Computed values

When iron incorporated on the iridium sublattice in L12 TiIr3 (on 1 of 24 sublattice sites) is calculated with DFT (PBEsol), the DOS within ~0.4 eV of EF is 0.755 states/eV per atom, the spin polarization near the Fermi level is -4.65 %, the total spin magnetic moment of the cell is 1.638 μ_B and the max. atomic spin moment ms is 1.874 μ_B.